[DFT-r2SCAN] Al adatom on the Al/Sc-terminated (111) surface of Cu3Au-type Al3Sc, ideal bulk termination (remark: not checked against measurements): effective formation energy with chemical potentials set by the stoichiometric bulk crystal at 300 °C = 0.31 eV